We ran r²SCAN+rVV10 on a NdSBr(100) slab [P2_1/c, monoclinic] (top layer Br, then Nd) and found that its surface energy per unit area is 0.42 J/m².
We ran r²SCAN on the (001) surface of AgAuP3 [C2/m] (ending in half a plane of Ag over P) and found that its surface energy per unit area is 0.80 J/m².